Within harmonic transition-state theory on RPBE//rev-vdW-DF2, the reaction C6H6* → cyclo[CCHCHCHCHCH]* + H* on Si-terminated C49-TiSi2(021) (axes a < c < b) is found to have a log10 of the backward rate constant in s⁻¹ (300 °C, per site at unit coverages) of 0.3 and a log10 of the reaction probability per collision from the gas (300 °C) of -16.6.

N(CH₃)₃* → CH₃N(CH₂)CH₃* + H* on the Al-terminated Al₃Ta(110) surface was studied in harmonic transition-state theory on optB88-vdW//rev-vdW-DF2 (remark: the same calculation in rev-vdW-DF2 missed its lab check on barriers; a lower minimum than the products' lies just after the saddle), where its log10 of the backward rate constant in s⁻¹ (300 °C, per site at unit coverages) equals 2.0.